{"formula": "C3NbTi5", "sg": "C2/m, monoclinic", "case": "(021) surface", "xc": "r²SCAN", "specific surface energy [J/m2]": 2.75}
{"formula": "HfO8Ti3", "sg": "P-1, triclinic", "case": "(-112) surface", "xc": "r²SCAN", "specific surface energy [J/m2]": 1.05}
{"formula": "CaCu18P18Sr17", "sg": "P-3m1, trigonal", "case": "(11-21) surface", "xc": "r²SCAN", "specific surface energy [J/m2]": 0.99}
{"formula": "Mn2Pt9Sc", "sg": "P4/mmm, tetragonal", "case": "(113) surface", "xc": "r²SCAN", "specific surface energy [J/m2]": 1.81}
{"formula": "4H hexagonal Ag", "case": "(10-11) surface", "xc": "r²SCAN", "specific surface energy [J/m2]": 0.98, "lab value": "Ag (Fm-3m): mean surface energy 1.1 J/m² (solid-vapour, at the melting point)"}
{"formula": "Lu7Ni2Te2", "sg": "Imm2", "case": "(011) surface, no spin", "xc": "PBEsol", "specific surface energy [J/m2]": 0.88}
{"formula": "FKO10Si4Sr2", "sg": "P-1, triclinic", "case": "(010) surface", "xc": "r²SCAN", "remark": "perhaps lowered by a distortion", "specific surface energy [J/m2]": 1.32}
{"formula": "Heusler GaNi2Sc", "case": "(331) surface, no spin", "xc": "r²SCAN", "specific surface energy [J/m2]": 1.68}
{"formula": "Pd2ScSn2", "sg": "Pmmn, orthorhombic", "case": "(010) surface", "xc": "r²SCAN", "specific surface energy [J/m2]": 0.98}
{"formula": "CoGaHf", "sg": "P-62m, hexagonal", "case": "(20-21) surface", "xc": "r²SCAN", "specific surface energy [J/m2]": 2.13}
{"formula": "Dy4RuTe", "sg": "Pnma, orthorhombic", "case": "(102) surface", "xc": "r²SCAN", "specific surface energy [J/m2]": 0.81}
{"formula": "CaGa3Zn", "sg": "I4mm, tetragonal", "case": "(101) surface", "xc": "r²SCAN", "specific surface energy [J/m2]": 0.97}
{"formula": "Al31P16Sb16Y", "sg": "C2, monoclinic", "case": "(30-1) surface", "xc": "r²SCAN", "specific surface energy [J/m2]": 0.77}
{"formula": "Ir2Si2Th", "sg": "P4/nmm, tetragonal", "case": "(100) surface", "xc": "r²SCAN", "specific surface energy [J/m2]": 1.81}
{"formula": "CaIrCu", "sg": "Imma", "case": "(101) surface", "xc": "r²SCAN", "specific surface energy [J/m2]": 1.18}
{"formula": "Hf2La2O7 pyrochlore", "case": "(110) surface", "xc": "r2SCAN+rVV10", "specific surface energy [J/m2]": 1.63}
{"formula": "Mn5Si3-type Nb5Si3", "case": "(10-11) surface", "xc": "PBEsol", "specific surface energy [J/m2]": 2.52}
{"formula": "BaLaGaO4", "sg": "P212121", "case": "(011) surface", "xc": "r²SCAN", "specific surface energy [J/m2]": 1.01}
{"formula": "CsO6SbTe", "sg": "Imma, orthorhombic", "case": "(001) surface", "xc": "r²SCAN", "specific surface energy [J/m2]": 1.17}
{"formula": "CsCu2VSe4", "sg": "Ama2", "case": "(010) surface", "xc": "r2SCAN+rVV10", "specific surface energy [J/m2]": 0.23}
{"formula": "Al2SbP", "sg": "I-42d", "case": "(112) surface", "xc": "r²SCAN", "specific surface energy [J/m2]": 0.95}
{"formula": "Co15Ti2Y2", "sg": "R-3m, rhombohedral", "case": "(01-11) surface", "xc": "r²SCAN", "specific surface energy [J/m2]": 2.23}
{"formula": "In5Pd7", "sg": "C2/m, monoclinic", "case": "(001) surface", "xc": "r²SCAN", "specific surface energy [J/m2]": 0.79}
{"formula": "Mg2PtSc", "sg": "Fm-3m, cubic", "case": "(210) surface", "xc": "r²SCAN", "remark": "perhaps lowered by a distortion", "specific surface energy [J/m2]": 0.96}